According to N12, SrCa₃SiGe (space group Pm, No. 6) has a SrCa₃Ge₂–SrCa₃Si₂ mixing energy (Pmc21 endmembers as reference) of 1.658 meV per atom.

At the HSE level, Sr₂Ca₆Si₃Ge (space group Pm, No. 6) shows a SrCa₃Ge₂–SrCa₃Si₂ mixing energy (Pmc21 endmembers as reference) of -0.124 meV per atom.